Sc6Sn2S (P-3m1, no. 164) by SCAN -> calculated band gap 0.0 eV
CdPbO3 (R-3) by GGA-PBEsol -> formation energy from the elements -1.0 eV/atom
TiMo (Pmmn), (100) surface, 6.6 Å film by r²SCAN -> mean nearest-neighbor separation 2.617 Å, vertical distance between the film's topmost and bottommost nuclei 4.693 Å, separation of the closest pair of atoms 2.530 Å
SrPtO3 (Cmcm, no. 63), neutral O-site vacancy (V_O) (4-fold site), 30 atoms/cell by HSE -> calculated electronic gap between occupied and empty levels 0.159 eV
Ti4CuBi2 (1 0 1) surface (I4/mcm, no. 140), slab thickness = 4.4 Å by DFT-LDA -> work function Φ 4.4 eV
TiAlN2 (I-42d), neutral Ti-on-Al antisite, 32-atom cell by TPSS -> density of states within about 0.4 eV of the Fermi energy 0.437 states/eV per atom
AsSBr (P21/m), Si substituting for As, 1 in 8 by HSE06+D3(BJ) -> calculated electronic gap between occupied and empty levels 1.172 eV, total magnetic moment per cell 1 μB, largest atomic spin magnetic moment 0.281 μB
La3Rh2CuIn3 (P-62m, no. 189) by PET-OMAD-S (machine-learned potential) -> bulk modulus 76 GPa
KHI2 (I4/mcm, no. 140) by GGA-PBEsol -> bulk modulus 11 GPa
CoNi2Ga3 (P4/mmm), Mn substituting for Co, 1 in 4 by MACE-MPA-0 (machine-learned potential) -> ΔE_sub 0.4 eV
cadmium titanium oxide (CdTiO3) (Pmc21, no. 26), neutral Ti-site vacancy (V_Ti), 40-atom cell, chemical potentials of the pure elements by r²SCAN -> formation energy E_f 15.9 eV
SrAuAs (11-20) surface (P-6m2, no. 187), slab thickness = 8.8 Å by HSE12s -> calculated lowest direct band-gap energy E_dir 0.334 eV